With r²SCAN+U, we obtain for K4NpO5 in P-1 an E_form of -2.35 eV per atom.
With r²SCAN, we obtain for HfTaCAs in P-6m2 a Ta quadrupolar coupling constant C_Q (absolute value) of 279 MHz, a highest NQR transition frequency for Ta of 59.9 MHz and an electric field gradient V_zz at C of -0.01 ×10²¹ V/m².